- gaseous AsCl2(hmds)⁻, doublet, anion of: (bis(trimethylsilyl)amino)dichloroarsine: ωB97X-D3(BJ) As-Cl distance (center to ligand) 2.498 Å, As-N distance 1.838 Å, Cl-As-Cl angle 176 degrees, Cl-As-N angle 92 degrees